{"formula": "O39Pd2Zn35", "sg": "P3, trigonal", "xc": "NEVPT2", "E(³T_2) of Ni²⁺ [eV]": 1.05, "position of the ³A_2(³F) → ³T_1(³F) band of Ni²⁺ [eV]": 1.78, "E(³T_1(P)) of Ni²⁺ [eV]": 3.37}